{"formula": "langasite-type strontium gallium germanate", "xc": "PBEsol", "bulk modulus B0 [GPa]": 111}
{"formula": "VTi2N3", "sg": "No. 62", "xc": "r²SCAN", "bulk modulus B0 [GPa]": 283}
{"formula": "SnGe2O4", "sg": "No. 135", "xc": "r²SCAN", "bulk modulus B0 [GPa]": 74}
{"formula": "SnNi6W", "sg": "No. 25", "xc": "r²SCAN", "bulk modulus B0 [GPa]": 225}
{"formula": "Zr2InN", "sg": "P63/mmc", "xc": "r²SCAN", "bulk modulus B0 [GPa]": 143}
{"formula": "AlRuFeTa", "sg": "No. 129", "xc": "r²SCAN", "bulk modulus B0 [GPa]": 247}
{"formula": "Sr3BO3P", "sg": "No. 194", "xc": "r2SCAN+rVV10", "bulk modulus B0 [GPa]": 63}
{"formula": "WTa2O8", "sg": "No. 63", "xc": "r2SCAN+rVV10", "bulk modulus B0 [GPa]": 165}
{"formula": "Sn(SO4)F2", "sg": "P21/c", "xc": "r2SCAN+rVV10", "bulk modulus B0 [GPa]": 51}
{"formula": "Mo2VO6", "sg": "No. 136", "xc": "r²SCAN", "bulk modulus B0 [GPa]": 265}
{"formula": "gallium(II) sulfide", "sg": "No. 84", "experiment": "GaS (P63/mmc): bulk modulus = 37 GPa", "xc": "r2SCAN+rVV10", "bulk modulus B0 [GPa]": 17}
{"formula": "Os3As2S4", "sg": "No. 14", "xc": "r²SCAN", "bulk modulus B0 [GPa]": 174}